r2SCAN predicts that vacancy-assisted Na migration in TaSi$_2$ (P6$_2$22) (on the Si sublattice, in a pair with one Si vacancy) (remark: not checked against measurements; activation energies built on it missed their lab check) has an activation energy for migration in the [001] direction of 1.54 eV, an upper limit on the migration energy for diffusion in all three dimensions of 1.70 eV and a peak energy of the highest impurity–vacancy exchange step, measured from the most strongly bound impurity–vacancy pair of 0.09 eV.

PBEsol predicts that diffusion of the interstitial Cu along the Σ5 (310)[001] symmetric tilt grain boundary in rock-salt TiN (remark: not checked against measurements) has an energy barrier to migration along [001] of 2.69 eV, an energy barrier to migration along [1$\bar{3}$0] of 3.09 eV, a lowest activation energy for migration along the boundary minus that in the bulk of 1.42 eV and a migration barrier in the easiest direction minus the bulk's, plus the segregation energy of -4.55 eV.

r2SCAN predicts that the Si vacancy on Si-terminated fluorite CoSi2(111) (ideal cut, lowest-energy termination) (remark: this method missed its lab check on pure metals' adatoms; this ideal face wouldn't be stable in equilibrium) has a barrier height for migration of 1.06 eV and an activation energy for diffusion (formation + migration), stoichiometric crystal at 300 °C of 2.41 eV.

PBEsol on r2SCAN geometries predicts that Co migration by the vacancy mechanism in Ru (P63/mmc) (on Ru's site, paired with a vacancy of Ru) (remark: not checked against measurements) has a migration energy for three-dimensional diffusion of 2.13 eV, a peak energy of the highest impurity–vacancy exchange step, measured from the most strongly bound impurity–vacancy pair of 1.92 eV and a binding energy of the solute–vacancy pair (positive values mean binding) of 0.11 eV.

RPBE predicts that the Al adatom on the Al-terminated (100) surface of CsCl-type ScAl (unreconstructed, termination with the lowest surface energy) (remark: the same calculation in r2SCAN missed its lab check on pure metals' adatoms) has a barrier height for migration of 0.20 eV and an activation energy for diffusion (formation + migration), stoichiometric crystal at 300 °C of 1.17 eV.

RPBE predicts that Li–vacancy pair on the Al sublattice in LiAl (Fd$\bar{3}$m) (remark: the same calculation in r2SCAN missed its lab check on diffusion in compounds; its lowest form is Li vacancy plus 2 × Li on Al's site) has a barrier height for migration of 1.11 eV, a diffusion barrier with the lowest metastable state along the pathway as the energy zero of 0.97 eV and an activated-state energy for the defect jump, measured from the unreconstructed structure of 0.80 eV.

PBEsol predicts that Ta migration by the vacancy mechanism in Ta (Im-3m) (path: a nearest-neighbour hop) has a barrier height for migration of 0.72 eV.

RPBE on r2SCAN geometries predicts that vacancy-assisted Cu migration in Ti$_2$N (P4$_2$/mnm) (on the Ti sublattice, in a pair with one Ti vacancy) (remark: not checked against measurements; activation energies built on it missed their lab check) has a migration energy for three-dimensional diffusion of 2.17 eV and a peak energy of the highest impurity–vacancy exchange step, measured from the most strongly bound impurity–vacancy pair of 0.48 eV.

optB86b-vdW on r2SCAN geometries predicts that W diffusing interstitially in Ta$_2$C (P$\bar{3}$m1) (remark: not checked against measurements) has an activation energy for migration within the (001) plane of 2.69 eV, an upper limit on the migration energy for diffusion in all three dimensions of 3.25 eV and a dissolution energy of W at the rate-limiting saddle point (reference: bulk tungsten) of 10.56 eV.

RPBE on r2SCAN geometries gives vacancy-assisted Mg migration in RuAl (Pm$\bar{3}$m) (on the Al sublattice, in a pair with one Al vacancy) (remark: not checked against measurements; a structure wasn't relaxed in its final electronic state; an upper bound; activation energies built on it missed their lab check) a migration energy for three-dimensional diffusion of 3.11 eV and a peak energy of the highest impurity–vacancy exchange step, measured from the most strongly bound impurity–vacancy pair of 2.94 eV.

HSE06 predicts that Ca diffusing interstitially in sapphire (Al$_2$O$_3$) (path: the lowest for long-range travel, charge +2) (remark: not checked against measurements) has a barrier height for migration of 3.33 eV, a ΔV$_m$ (> 0 if the migration barrier rises under compression) of 7.2 Å³, a strain derivative of the migration barrier for biaxial strain in the (001) plane (tensile positive) of 300 meV/%, a (∂E$_m$/∂ε)_min over orientations, uniaxial stress along [100], tension positive of 79 meV/% and a largest (most positive) strain coefficient of the migration energy among orientations, under uniaxial tension along [100] of 119 meV/%.

PBEsol predicts that In diffusing interstitially in sinoite (Si$_2$N$_2$O) (path: the lowest for long-range travel along one line, charge +1) (remark: not checked against measurements) has a barrier height for migration of 0.77 eV, a ΔV$_m$ (> 0 if the migration barrier rises under compression) of 2.0 Å³, a strain derivative of the migration barrier for biaxial strain in the (001) plane (tensile positive) of -47 meV/% and a strain coefficient of the migration energy under uniaxial tension along [100] of 11 meV/%.

r2SCAN gives migration of the iridium self-interstitial along the Σ3 (111) symmetric grain boundary ([1$\bar{1}$0] tilt axis) in CsCl-type IrAl (remark: not checked against measurements) an energy barrier to migration along [1$\bar{1}$0] of 2.85 eV, an energy barrier to migration along [11$\bar{2}$] of 2.85 eV, a lowest activation energy for migration along the boundary minus that in the bulk of 2.19 eV and a migration barrier in the easiest direction minus the bulk's, plus the segregation energy of -6.71 eV.

PBEsol predicts that Al diffusing interstitially in wurtzite GaN (P6$_3$mc) (path: the lowest for long-range travel within one plane, charge +1) (remark: not checked against measurements) has a barrier height for migration of 1.36 eV.

PBEsol gives He diffusing interstitially in bixbyite In$_2$O$_3$ (Ia$\bar{3}$) (path: the lowest for long-range travel, charge 0) (remark: not checked against measurements) a barrier height for migration of 0.90 eV, a ΔV$_m$ (> 0 if the migration barrier rises under compression) of 2.5 Å³, a rate of change of the diffusion barrier with equibiaxial tensile strain in the (001) plane, lowest value over orientations of -37 meV/%, a rate of change of the diffusion barrier with equibiaxial tensile strain in the (001) plane, highest value over orientations of -14 meV/%, a (∂E$_m$/∂ε)_min over orientations, uniaxial stress along [110], tension positive of -34 meV/% and a largest (most positive) strain coefficient of the migration energy among orientations, under uniaxial tension along [110] of 14 meV/%.

r2SCAN gives B diffusing interstitially in InGaZnO$_4$ (P2/m) (with its cations ordered, path: the lowest for long-range travel along one line, charge +3) (remark: not checked against measurements) a barrier height for migration of 1.42 eV.

RPBE on r2SCAN geometries predicts that vacancy-assisted Mo migration in Ta$_2$N (P$\bar{3}$1m) (on the Ta sublattice, in a pair with one Ta vacancy) (remark: not checked against measurements; activation energies built on it missed their lab check) has an activation energy for migration within the (001) plane of 3.46 eV, an upper limit on the migration energy for diffusion in all three dimensions of 4.22 eV and a peak energy of the highest impurity–vacancy exchange step, measured from the most strongly bound impurity–vacancy pair of 3.26 eV.

optB86b-vdW on r2SCAN geometries predicts that Co migration by the vacancy mechanism in TiAlN2 (I41/amd) (an ordered alloy, on N's site, paired with a vacancy of N) (remark: not checked against measurements; a lower path may be missing; activation energies built on it missed their lab check) has a migration energy for three-dimensional diffusion of 3.37 eV and a peak energy of the highest impurity–vacancy exchange step, measured from the most strongly bound impurity–vacancy pair of 0.91 eV.

RPBE gives diffusion of the interstitial H along the (211) twin boundary in C11b WSi2 (remark: not checked against measurements) an energy barrier to migration along [1$\bar{2}$0] of 0.39 eV, an energy barrier to migration along [21$\bar{5}$] of 0.39 eV, a lowest activation energy for migration along the boundary minus that in the bulk of 0.08 eV and a migration barrier in the easiest direction minus the bulk's, plus the segregation energy of -0.74 eV.

RPBE predicts that vacancy-assisted diffusion of substitutional Zn on Rh sites in face-centered cubic Rh (path: the lowest for long-range travel) has a barrier height for migration of 1.59 eV.

r2SCAN gives the Si adatom on Ca/Si-terminated CrB-type CaSi(001) (ideal cut) (remark: this method missed its lab check on pure metals' adatoms; a lower path may exist; uses lower magnetic states in which it wasn't relaxed; this ideal face wouldn't be stable in equilibrium) an energy barrier to migration at right angles to [100] of 1.79 eV and a diffusion activation energy Q = E$_f$ + E$_m$ across [100], stoichiometric crystal at 300 °C of 2.02 eV.

PBEsol gives diffusion of the Si self-interstitial along the Σ11 (113)[1-10] symmetric tilt grain boundary in fluorite NiSi2 (remark: not checked against measurements) an energy barrier to migration along [1$\bar{1}$0] of 1.32 eV and an energy barrier to migration along [33$\bar{2}$] of 1.68 eV.

r2SCAN gives interstitial Zr in ZrSi$_2$ (Cmcm) (remark: this method missed its lab check on diffusion in compounds; a lower path may exist) a migration barrier along c of 0.55 eV, an activation energy for diffusion along c (formation + migration), stoichiometric crystal at 300 °C of 6.82 eV and a saddle-point energy relative to the unreconstructed defect, along c of 0.55 eV.

RPBE on r2SCAN geometries gives vacancy-assisted Zn migration in NiSi (Pnma) (Si sublattice, paired with V_Si, lattice parameters b < a < c) (remark: not checked against measurements; activation energies built on it missed their lab check) an activation energy for migration in the [010] direction of 1.23 eV, an upper limit on the migration energy for diffusion in all three dimensions of 1.42 eV and a peak energy of the highest impurity–vacancy exchange step, measured from the most strongly bound impurity–vacancy pair of 0.41 eV.

RPBE predicts that the V vacancy on the Si/V-terminated (11$\bar{2}$0) surface of C40 VSi$_2$ (unreconstructed, termination with the lowest surface energy) (remark: the same calculation in r2SCAN missed its lab check on pure metals' adatoms; a lower form of the defect may exist; uses lower magnetic states in which it wasn't relaxed; this ideal face wouldn't be stable in equilibrium) has an energy barrier to migration at right angles to [001] of 1.95 eV and a diffusion activation energy Q = E$_f$ + E$_m$ across [001], stoichiometric crystal at 300 °C of 2.20 eV.

PBEsol on r2SCAN geometries predicts that vacancy-assisted Ag migration in TiSi$_2$ (Fddd) (occupying the Si lattice site, associated with a missing Si atom, lattice constants in the order c > b > a) (remark: not checked against measurements; activation energies built on it missed their lab check) has an activation energy for migration within the (001) plane of 1.13 eV, an upper limit on the migration energy for diffusion in all three dimensions of 1.24 eV and a peak energy of the highest impurity–vacancy exchange step, measured from the most strongly bound impurity–vacancy pair of 0.84 eV.

r2SCAN gives S migration by the interstitial mechanism in diamond cubic Si (Fd-3m) (path: the lowest for long-range travel, charge 0) a barrier height for migration of 1.43 eV.

RPBE gives a Ca vacancy in CaSi$_2$ (R$\bar{3}$m) (remark: the same calculation in r2SCAN missed its lab check on diffusion in compounds; a lower path may exist) a migration barrier along c of 4.75 eV and an activation energy for diffusion along c (formation + migration), stoichiometric crystal at 300 °C of 5.57 eV.

r2SCAN predicts that Mo diffusing interstitially in 4H-SiC (P6$_3$mc) (path: the lowest for long-range travel within one plane, charge +1) (remark: not checked against measurements) has a barrier height for migration of 3.26 eV.

r2SCAN gives vanadium diffusing interstitially in C (Fd$\bar{3}$m) (path: the lowest for long-range travel, charge 0) a barrier height for migration of 2.11 eV.

RPBE predicts that diffusion of the Al self-interstitial along the Σ5 (210)[001] symmetric tilt grain boundary in CsCl-type NiAl (remark: not checked against measurements; a path might leave an antisite behind; may depend on the cell's width) has an energy barrier to migration along [1$\bar{2}$0] of 1.62 eV.

r2SCAN predicts that N migration by the interstitial mechanism in hexagonal La2O3 (P-3m1) (path: the lowest for long-range travel within one plane, charge -3) (remark: not checked against measurements) has a barrier height for migration of 1.21 eV, a ΔV$_m$ (> 0 if the migration barrier rises under compression) of 20.3 Å³, a strain derivative of the migration barrier for biaxial strain in the (001) plane (tensile positive) of 85 meV/%, a (∂E$_m$/∂ε)_min over orientations, uniaxial stress along [100], tension positive of -40 meV/% and a largest (most positive) strain coefficient of the migration energy among orientations, under uniaxial tension along [100] of 64 meV/%.